DFT results

When a freestanding sheet of Nb2W2S4TeSe3 is calculated with MACE-MPA-0 (machine-learned potential), the E_mix (reference: NbWS2Se2 and NbWS2Te2 sheets of the same type) is -2.309 meV/atom.